## orthorhombic Al₃Rh₃Ni₂PdZn₃ (#44)
HSE results
remark: doubtful: the cell and its end members may not have kept one structure
formation energy referenced to the F4̄3m phases of AlRhPdZn and AlRhNiZn: 2.208 meV per atom